DFT results

Crystal & Symmetry & Method & Remark & Mixing enthalpy with respect to I4/mmm Pt$_{5}$Au$_{4}$ and I4/mmm Rh$_{5}$Au$_{4}$ [meV/atom] \\
\hline
tetragonal RhPt$_{4}$Au$_{4}$ & I4/mmm, tetragonal & DFT-LDA & doubtful: it includes the strain energy of another functional's geometry & 2.254 \\